DFT results

Formula	Symmetry	Functional	Result
orthorhombic ordered K0.5Li0.5F	Pbca	HSE06	calculated bandgap 8.87 eV
tetragonal LiNi2FeO4	P4/mmm	r²SCAN+U	ΔEf -1.53 eV atom⁻¹
trigonal Zr2NH3	P-3m1	r2SCAN	volume per atom 8.7 Å3/atom
orthorhombic NaIn3Se3	Pnnm	HSE06	calculated bandgap 1.33 eV
CsI2Br	Pnma	r2SCAN	total magnetic moment per atom 0.00 μB per atom
monoclinic La6B2N7	C2/m	r²SCAN+rVV10	crystallographic density Dx 6.76 g/cm^3; decomposition energy (negative if stable) 17 meV atom⁻¹; energy of cohesion 6.35 eV atom⁻¹; electronic DOS g(EF) 0.08 per eV per atom
orthorhombic Hg3Ta2(SO4)F10	Fdd2	r²SCAN+rVV10	volume per atom 15.6 Å3/atom
NaTlPtSe2	Cmc21	HSE06	calculated Eg^dir 1.43 eV; crystallographic density Dx 7.63 g/cm^3; decomposition energy (negative if stable) 20 meV atom⁻¹